Computed values

Rb3Ba2NpO6 (C2/m) was studied in DFT-HSE06, where its calculated bandgap equals 2.92 eV.
Within r²SCAN+rVV10, Ba(O2)5 (P4/mmm) is found to have an electron effective mass mn* (density of states) of 6.3 mₑ, a 300 K effective density of conduction-band states NC of 3.9e+20 per cm³, a ΔE to next CB (same spin) of 0.27 eV, an effective mass of a hole (m*h) of 3.1 mₑ, a density-of-states mass md* for holes of 4.1 mₑ and an effective density of states in the valence band at 300 K of 2.1e+20 per cm³.